Calculated properties

Within r2SCAN+rVV10, CO₂ on fluorinated cubic bixbyite In₂O₃(111) with F_br at 3.4 nm⁻² (not dissociated, surface concentration 0.56E14 cm-2) (remark: a bond of the surface opens) is found to have a shortest bond from adsorbate O to surface In of 2.17 Å, a shortest bond from adsorbate C to surface O of 1.38 Å and a largest change in C-O bond length on adsorption of 0.097 Å.